Cd3Al3Sb3S2O (space group Cm, monoclinic) was studied in HSE06, where its E_form equals -0.64 eV/atom.
Within HSE06, Hf6PtAl2 (space group P-62m) (at 8 GPa) is found to have a minimum optical phonon frequency ω_min at the Γ point (imaginary modes negative) of 92.11 cm-1.
Within PBEsol, Sr3TiAl2O9 (space group P-3m1) (+0.5% biaxial strain in the (0001) plane) is found to have a N(E) within ~0.4 eV of E_F of 0.564 states/eV per atom, an elastic strain energy of 0.601 meV/atom and an avg. in-plane stress (+ = tension) of 1.648 GPa.
AgBa2ReO6 (space group Fm-3m) was studied in r2SCAN (remark: doubtful), where its hole effective mass m_h* harmonically averaged over directions equals 0.655 m₀.
Within CHGNet 0.3.0 (machine-learned potential), ordered Cd0.25Zn0.75Se (space group P-4m2, tetragonal) (-1.5% biaxial strain in the (110) plane) (remark: without LO-TO splitting) is found to have a maximum zone-center phonon frequency (no LO-TO splitting) of 180 cm-1.
Ge (space group P43212) (+1.12% shear strain between [110] and [001]) was studied in PET-OMat-S (machine-learned potential), where its elastic strain energy equals 0.340 meV/atom and its tangential stress equals 0.448 GPa.
MgCd2Hg3Te6 (space group P3m1, trigonal) was studied in PBEsol, where its B_0 equals 40 GPa.
Within HSE06, BaRhZn2 (space group R-3m, rhombohedral) is found to have an E_form of -0.39 eV/atom.
Within r2SCAN, Ca2SnGeS4 (space group P2/m, monoclinic) is found to have a calculated E_g (direct) of 1.447 eV.
PbZn3Te4 (space group R3m) was studied in PBE0-1/3, where its calculated E_g (direct) equals 2.922 eV.
SrCuO6I (space group P312, trigonal) (+0.75% uniaxial strain along [1-100]) was studied in r2SCAN, where its largest on-site spin moment equals 1.016 μ_B, its elastic strain energy equals 0.336 meV/atom and its stress along the uniaxial loading direction (positive for tension) equals 1.062 GPa.
Mg2RhAu4 (space group I4/mmm) was studied in PBEsol, where its B_0 equals 126 GPa.
Within PBEsol, Sc2SnGeO7 (space group Cm, monoclinic) is found to have an average high-frequency dielectric constant of 3.973 and an orientationally averaged refractive index in the long-wavelength limit of 1.993.
La2SbTe (space group R3m, rhombohedral) was studied in PET-MAD-S 1.6 (machine-learned potential), where its minimum optical phonon frequency ω_min at the Γ point (imaginary modes negative) equals 84.77 cm-1.
WRuCo2 (space group I-4m2, tetragonal) was studied in PBEsol, where its N(E) within ~0.2 eV of E_F equals 1.122 states/eV per atom, its mean Fermi speed equals 2.779 10⁵ m/s, its spin polarization ratio near the Fermi energy equals -0.39 %, its Hill-averaged shear modulus G_H equals 132.0 GPa, its VRH Young's modulus equals 344.0 GPa and its elastic modulus C11 equals 401.3 GPa.
Within PBEsol, KAuSe (space group Cmcm, orthorhombic) (remark: doubtful: it relaxed to a cell whose proportions differ from the given one's by over 8%) is found to have an E_form of -0.65 eV/atom.